Computed values

crystal  symmetry  system  functional  remark  static dielectric constant  expt.
rhombohedral Be3CdSeTe3  #160  on the lattice of Be3ZnSeTe3  DFT (PBEsol)  doubtful  9.8  -
Si2CN4  Aea2  +1% biaxial strain in the (001) plane, other dimensions held  r2SCAN meta-GGA  -  6.3  -
Li2ClI  I-42d  +3% biaxial strain in the (001) plane  DFT (PBEsol)  -  5.3  -
orthorhombic CsAlS2  #40  -  r2SCAN meta-GGA  -  7.3  -
orthorhombic BaSrO4  #65  -1% biaxial strain in the (100) plane  r2SCAN meta-GGA  doubtful: two programs disagree under PBEsol  19.0  -
monoclinic K2CaZrS4  #10  -  DFT (PBEsol)  doubtful  21.8  -
NaCl-type calcium telluride  -  -  DFT (PBEsol)  -  12.5  -
Ga2SeTe2  Cc  -1% biaxial strain in the (010) plane  r2SCAN meta-GGA  -  11.5  -
tetragonal LiYS2  #141  +1.6% biaxial strain in the (001) plane  r2SCAN meta-GGA  -  22.9  -
triclinic InGaSb2O8  #2  -  r²SCAN+D3(BJ)  -  12.2  -
triclinic CdScAlSe3Te  #1  -  r2SCAN meta-GGA  -  9.4  -
YScV2O8  I-4  -  r2SCAN meta-GGA  -  20.8  -
Be4S3O  P-43m  -  DFT (PBEsol)  -  8.5  -
tetragonal Rb2Mg2SbBi  #99  -  DFT (PBEsol)  doubtful  13.5  -
tetragonal Cs2MgTiTe4  #121  -  DFT (PBEsol)  -  9.2  -
18R-zinc sulphide  -  -  r2SCAN meta-GGA  -  8.5  ZnS (F-43m): static permittivity 8 (polycrystal, hot-pressed, at 8.5-12 GHz)
cubic Rb2PdH6  #225  -0.8% uniaxial strain along [110]  DFT (PBEsol)  -  5.8  -
tetragonal B2CS  #122  -  DFT (PBEsol)  doubtful  9.3  -
trigonal Ca2CN2F2  #164  -  DFT (PBEsol)  -  7.6  -
trigonal CsK2Cl3  #164  -  r2SCAN meta-GGA  -  5.1  -
orthorhombic As2GeO5  #36  -  DFT (PBEsol)  -  10.8  -
monoclinic InGaAl4N6  #8  -  DFT (PBEsol)  -  9.7  -
monoclinic Bi3SbO2S4  #8  -  DFT (PBEsol)  -  63.9  -
monoclinic CdN6  #5  -  DFT (PBEsol)  -  8.0  -